When C$_{14}$H$_{13}$NOS (P2$_1$, no. 4) is calculated with r2SCAN+rVV10, the mean Bader basin volume (C) is 9.9 Å³, the mean Bader basin volume (H) is 6.2 Å³, the mean Bader basin volume (O) is 14.8 Å³, the mean Bader basin volume (N) is 10.8 Å³ and the mean Bader basin volume (S) is 25.1 Å³. We ran r²SCAN on the palladium cadmium arsenide Pd$_5$CdAs (P4/mmm, no. 123) and found that its mean Bader basin volume (Pd) is 16.8 Å³, its mean Bader basin volume (Cd) is 14.9 Å³ and its mean Bader basin volume (As) is 14.0 Å³. We ran r²SCAN on intermetallic Sc$_4$Ni$_3$Ir (Pmmm, no. 47) and found that its mean Bader basin volume (Sc) is 10.5 Å³, its mean Bader basin volume (Ni) is 20.0 Å³ and its mean Bader basin volume (Ir) is 25.3 Å³. When C$_{18}$H$_{13}$BrN$_2$O$_2$ (Pc, no. 7) is calculated with r2SCAN+rVV10, the mean Bader basin volume (C) is 10.1 Å³, the mean Bader basin volume (H) is 6.0 Å³, the mean Bader basin volume (O) is 16.9 Å³, the mean Bader basin volume (N) is 12.5 Å³ and the mean Bader basin volume (Br) is 36.7 Å³. When GdPb3 (Pm-3m) is calculated with r²SCAN, the mean Bader basin volume (Gd) is 20.9 Å³ and the mean Bader basin volume (Pb) is 31.4 Å³. When Cs2Se2Cl (C2/m) is calculated with r2SCAN+rVV10, the mean Bader basin volume (Cs) is 39.0 Å³, the mean Bader basin volume (Se) is 34.4 Å³ and the mean Bader basin volume (Cl) is 39.6 Å³. When intermetallic ThMgZn$_4$ (P6/mmm, no. 191) is calculated with r²SCAN, the mean Bader basin volume (Th) is 25.3 Å³, the mean Bader basin volume (Mg) is 6.2 Å³ and the mean Bader basin volume (Zn) is 20.6 Å³. When CuTi2Se4 (Fd-3m) is calculated with r²SCAN, the mean Bader basin volume (Cu) is 14.7 Å³, the mean Bader basin volume (Ti) is 10.1 Å³ and the mean Bader basin volume (Se) is 27.7 Å³. We ran r2SCAN+rVV10 on the thallium cerium telluride Tl$_3$CeTe$_3$ (P2$_1$/m, no. 11) and found that its mean Bader basin volume (Tl) is 36.5 Å³, its mean Bader basin volume (Ce) is 23.0 Å³ and its mean Bader basin volume (Te) is 43.6 Å³. When the rubidium magnesium titanium bromide RbMgTiBr$_6$ (C2/c, no. 15) is calculated with r2SCAN+U+rVV10, the mean Bader basin volume (Rb) is 29.3 Å³, the mean Bader basin volume (Mg) is 5.9 Å³, the mean Bader basin volume (Ti) is 10.4 Å³ and the mean Bader basin volume (Br) is 39.3 Å³. We ran r²SCAN on intermetallic RuPd$_7$Pt$_4$ (P$\bar{3}$m1, no. 164) and found that its mean Bader basin volume (Ru) is 14.1 Å³, its mean Bader basin volume (Pd) is 14.3 Å³ and its mean Bader basin volume (Pt) is 16.1 Å³. When intermetallic CaLaAu$_2$ (Fm$\bar{3}$m, no. 225) is calculated with r²SCAN, the mean Bader basin volume (Ca) is 14.1 Å³, the mean Bader basin volume (La) is 22.4 Å³ and the mean Bader basin volume (Au) is 32.1 Å³. We ran r2SCAN+rVV10 on MgCl$_2$·H$_2$O (Pnma, no. 62) and found that its mean Bader basin volume (Mg) is 5.3 Å³, its mean Bader basin volume (O) is 18.6 Å³, its mean Bader basin volume (H) is 2.1 Å³ and its mean Bader basin volume (Cl) is 30.8 Å³. We ran r2SCAN+rVV10 on the barium europium iodide Ba$_3$EuI$_8$ (I4/mmm, no. 139) and found that its mean Bader basin volume (Ba) is 29.1 Å³, its mean Bader basin volume (Eu) is 23.6 Å³ and its mean Bader basin volume (I) is 51.1 Å³. When the potassium tin bromide K$_3$SnBr$_6$ (R$\bar{3}$, no. 148) is calculated with r2SCAN+rVV10, the mean Bader basin volume (K) is 22.3 Å³, the mean Bader basin volume (Sn) is 19.0 Å³ and the mean Bader basin volume (Br) is 43.0 Å³. We ran r²SCAN on intermetallic ScCuGa (P$\bar{6}$m2, no. 187) and found that its mean Bader basin volume (Sc) is 11.3 Å³, its mean Bader basin volume (Cu) is 17.9 Å³ and its mean Bader basin volume (Ga) is 20.0 Å³. We ran r²SCAN on the scandium copper germanide ScCuGe (P6$_3$mc, no. 186) and found that its mean Bader basin volume (Sc) is 11.0 Å³, its mean Bader basin volume (Cu) is 15.8 Å³ and its mean Bader basin volume (Ge) is 22.0 Å³. We ran r²SCAN on YHS (P$\bar{6}$m2, no. 187) and found that its mean Bader basin volume (Y) is 13.5 Å³, its mean Bader basin volume (H) is 7.3 Å³ and its mean Bader basin volume (S) is 24.7 Å³. When PtCuSi (Pnma) is calculated with r²SCAN, the mean Bader basin volume (Pt) is 20.7 Å³, the mean Bader basin volume (Cu) is 12.1 Å³ and the mean Bader basin volume (Si) is 10.3 Å³. We ran r2SCAN+rVV10 on MoW$_2$Te$_2$Se$_2$S$_2$ (P3m1, no. 156) and found that its mean Bader basin volume (W) is 14.7 Å³, its mean Bader basin volume (Mo) is 13.9 Å³, its mean Bader basin volume (Te) is 28.8 Å³, its mean Bader basin volume (Se) is 25.8 Å³ and its mean Bader basin volume (S) is 22.4 Å³. When TeSe2 (P-3m1) is calculated with r2SCAN+rVV10, the mean Bader basin volume (Te) is 22.4 Å³ and the mean Bader basin volume (Se) is 30.0 Å³. We ran r²SCAN on Al$_2$CdSiO$_6$ (C2/c, no. 15) and found that its mean Bader basin volume (Cd) is 15.3 Å³, its mean Bader basin volume (Al) is 3.3 Å³, its mean Bader basin volume (Si) is 2.9 Å³ and its mean Bader basin volume (O) is 15.2 Å³. When Na2PTe3 (C2/m) is calculated with r2SCAN+rVV10, the mean Bader basin volume (Na) is 10.2 Å³, the mean Bader basin volume (P) is 19.0 Å³ and the mean Bader basin volume (Te) is 49.9 Å³. We ran r²SCAN on intermetallic BaNiGa (P2$_1$/c, no. 14) and found that its mean Bader basin volume (Ba) is 29.4 Å³, its mean Bader basin volume (Ni) is 20.4 Å³ and its mean Bader basin volume (Ga) is 26.3 Å³. When the lead cadmium oxide PbCdO$_3$ (Pnma, no. 62) is calculated with r²SCAN, the mean Bader basin volume (Pb) is 13.6 Å³, the mean Bader basin volume (Cd) is 14.6 Å³ and the mean Bader basin volume (O) is 12.9 Å³. When intermetallic Nb$_2$V$_4$W$_3$ (P$\bar{3}$m1, no. 164) is calculated with r²SCAN, the mean Bader basin volume (Nb) is 15.5 Å³, the mean Bader basin volume (V) is 11.3 Å³ and the mean Bader basin volume (W) is 20.0 Å³. When intermetallic MgRuBi (P4/nmm, no. 129) is calculated with r²SCAN, the mean Bader basin volume (Mg) is 6.6 Å³, the mean Bader basin volume (Ru) is 22.5 Å³ and the mean Bader basin volume (Bi) is 33.3 Å³. We ran r²SCAN on MgZr$_4$C$_2$Bi (P$\bar{6}$m2, no. 187) and found that its mean Bader basin volume (Mg) is 15.4 Å³, its mean Bader basin volume (Zr) is 17.0 Å³, its mean Bader basin volume (C) is 15.3 Å³ and its mean Bader basin volume (Bi) is 30.0 Å³. When RbIn3Cr2O8(OH)6 (R-3m) is calculated with r²SCAN, the mean Bader basin volume (Rb) is 23.4 Å³, the mean Bader basin volume (In) is 11.5 Å³, the mean Bader basin volume (Cr) is 7.3 Å³, the mean Bader basin volume (O) is 16.7 Å³ and the mean Bader basin volume (H) is 2.2 Å³. We ran r²SCAN on intermetallic Ni$_2$RhIr (I$\bar{4}$m2, no. 119) and found that its mean Bader basin volume (Ni) is 9.9 Å³, its mean Bader basin volume (Rh) is 13.6 Å³ and its mean Bader basin volume (Ir) is 15.7 Å³. When RbLaPdO3 (C2/m) is calculated with r²SCAN, the mean Bader basin volume (Rb) is 24.6 Å³, the mean Bader basin volume (La) is 18.4 Å³, the mean Bader basin volume (Pd) is 17.4 Å³ and the mean Bader basin volume (O) is 13.8 Å³. When the barium zinc germanide BaZnGe (P6$_3$/mmc, no. 194) is calculated with r²SCAN, the mean Bader basin volume (Ba) is 28.8 Å³, the mean Bader basin volume (Zn) is 21.7 Å³ and the mean Bader basin volume (Ge) is 32.2 Å³.